DFT results

At the HSE06 level, a H–vacancy defect pair (H_i–V_Ga) in GaAs (charge -1, spin 1/2, about Cs symmetry, nucleus: Ga with 4 As at 2.43 to 2.48 Å, 2.43 Å from the atom with the most spin, mean of 2 alike) (remark: probably depends on the cell's size; rough, as it's sensitive to the k-mesh; the isotropic part lacks core polarization) shows a ⁶⁹Ga isotropic hyperfine coupling of -34.6 MHz and a ⁶⁹Ga anisotropic hyperfine parameter b (A∥ = a + 2b) of 2.05 MHz. According to DD-PBE0 on HSE06 geometries, a Li-for-Zn substitution in InGaZnO4 (P2/m) (Ga and Zn ordered in rows, charge +1, spin 1, about C1 symmetry, nucleus: Ga with 5 O at 1.87 to 2.13 Å, 1.91 Å from the atom with the most spin) (remark: the isotropic part lacks core polarization) has a ⁶⁹Ga isotropic hyperfine coupling of -40.1 MHz and a ⁶⁹Ga anisotropic hyperfine parameter b (A∥ = a + 2b) of -0.53 MHz. At the PBEsol on HSE06 geometries level, a Mg-for-Ga substitution in beta-Ga2O3 (charge +1, spin 1, on the Ga site with 6 O at a mean 2.00 Å, about C1 symmetry, nucleus: Ga with 4 O at 1.81 to 1.90 Å, 4.58 Å from the atom with the most spin) (remark: the isotropic part lacks core polarization) shows a ⁶⁹Ga isotropic hyperfine coupling of -24.7 MHz and a ⁶⁹Ga anisotropic hyperfine parameter b (A∥ = a + 2b) of -0.57 MHz. According to PBEsol on HSE06 geometries, a vacancy–Ge defect pair (V_Ga–Ge_Ga) in GaN (charge +1, spin 3/2, about C1 symmetry, nucleus: Ga with 4 N at 1.92 to 1.97 Å, 4.77 Å from the atom with the most spin) (remark: the ground state is unsure; the isotropic part lacks core polarization) has a ⁶⁹Ga isotropic hyperfine coupling of -29.3 MHz and a ⁶⁹Ga anisotropic hyperfine parameter b (A∥ = a + 2b) of 0.45 MHz.